Calculated properties

According to DFT-PBE, TiTaAl6 (space group P4/mmm) (-0.5% biaxial strain in the (001) plane) has an a-axis lattice constant of 3.830 angstrom, a lattice parameter c of 8.640 angstrom, a calculated density of 5.120 g/cm³, an avg. NN distance r_NN of 2.708 angstrom, a shortest bond length from Al to its first coordination sphere of 2.708 angstrom and a longest Al–X distance (X = first-shell neighbor) of 2.895 angstrom.

At the DFT (LDA) level, hexagonal ordered Ta₀.₅Nb₀.₅C (space group P6̄m2) (-2.4% biaxial strain in the (0001) plane) shows an a-axis lattice constant of 2.936 angstrom, a lattice parameter c of 5.744 angstrom, a calculated density of 11.54 g/cm³, an avg. NN distance r_NN of 2.220 angstrom, a shortest bond length from Nb to its first coordination sphere of 2.226 angstrom and a longest Nb–X distance (X = first-shell neighbor) of 2.226 angstrom.

According to PBE+D3(BJ), orthorhombic LiAlTe₂ (space group Amm2) has an a-axis lattice constant of 3.848 angstrom, a b-axis lattice constant of 3.786 angstrom, a lattice parameter c of 13.82 angstrom, a calculated density of 4.768 g/cm³ and an avg. NN distance r_NN of 2.710 angstrom.

According to DFT-PBEsol, orthorhombic VSnS₄ (space group Cmmm) has an a-axis lattice constant of 8.046 angstrom, a b-axis lattice constant of 8.065 angstrom, a lattice parameter c of 3.735 angstrom, a calculated density of 4.082 g/cm³, an avg. NN distance r_NN of 2.378 angstrom and a shortest bond length from S to its first coordination sphere of 2.344 angstrom.

At the PBE+U level, trigonal NaLi₂Cr₆O₁₂ (space group P3̄) shows an a-axis lattice constant of 9.057 angstrom and a lattice parameter c of 2.961 angstrom.

At the DFT-r2SCAN level, Al6NP3Sb2 (space group P3m1) shows an a-axis lattice constant of 3.912 angstrom, a lattice parameter c of 19.40 angstrom, a calculated density of 3.309 g/cm³ and an avg. NN distance r_NN of 2.320 angstrom.

At the rVV10 level, rhombohedral Mn₂SbPSe₆ (space group R3) (-1.2% biaxial strain in the (0001) plane) shows an a-axis lattice constant of 6.480 angstrom, a lattice parameter c of 19.82 angstrom, a calculated density of 5.088 g/cm³, an avg. NN distance r_NN of 2.464 angstrom, a shortest bond length from Se to its first coordination sphere of 2.317 angstrom and a longest Se–X distance (X = first-shell neighbor) of 2.732 angstrom.

At the DFT-r2SCAN level, rock salt GeSe (space group Fm3̄m) (at 2 GPa) shows an a-axis lattice constant of 5.560 angstrom, a calculated density of 5.857 g/cm³, an avg. NN distance r_NN of 2.780 angstrom, a shortest bond length from Se to its first coordination sphere of 2.780 angstrom, a longest Se–X distance (X = first-shell neighbor) of 2.780 angstrom and a relative volume change of -2.976 %. Measurements on GeSe (high-temperature cubic B1, Fm-3m) at ambient pressure find a = 5.73 Å. Measurements on GeSe (orthorhombic, Pnma) at ambient pressure find a density of 5.529 g/cm³.